DFT results

At the transition-state theory on HSE06-D3(BJ)//r2SCAN+rVV10 level, tetrakis(dimethylamido)molybdenum adsorbed on a full inhibitor layer of acetylacetone (enol) (bound by Hacac + NH2* → C5H7O2* + NH3; 3.4 per nm²) on amorphous Si3N4 with 4.3 NH2 and 4.3 NH per 100 Å² of surface (1.16 nm² periodic slab, gas held at 10 Pa) (remark: not checked against measurements; one patch of a glass that a learned potential made; the slab has a lower form; with estimated vibrations) shows a log10 of the equilibrium fractional coverage by the intact molecule, ignoring reactions (250 °C) of -10.7.